Calculated properties

Q: What does r2SCAN+rVV10 give for the reaction Y-O-H* + Zr(NMe2)4 → Y-O-Zr(NMe2)3* + HNMe2 (next cycle's ligand exchange; following O-H* + YCp3 → O-Y(C5H5)2* + CpH and then O-Y(C5H5)2* + H2O → O-Y(C5H5)(OH)* + CpH and then O-Y(C5H5)(OH)* + H2O → O-Y(OH)2* + CpH; the grafted Y is bonded to three O and one OH of the surface) on (101) face of α-cristobalite (SiO2) bearing 4.9 single silanols (≡Si–OH) per square nanometre (1.63 nm² supercell) (remark: not checked against measurements; a surface group had already gained or lost an atom, unlike in the equation; the starting fragment isn't quite the equation's)?
A: The energy of adsorption of the unreacted species (exothermic taken as negative) is -2.04 eV, the reaction energy with reactants and products at infinite separation is -1.47 eV, the relative energy of the adsorbed product state before desorption (separated reactants = 0) is -2.45 eV and the gaseous product desorption energy is 0.98 eV.

Q: What does RPBE//r2SCAN+rVV10 give for the reaction SnCl2(g) + H* → SnHCl2* (insertion in a surface bond) at a surface Ge atom on H-covered Ge(111) (1.25 nm² surface cell) (remark: not checked against measurements)?
A: The precursor-state adsorption energy before reaction (negative = bound) is 0.03 eV and the reaction energy with the separated reactants as the zero of energy, to the product is 0.18 eV.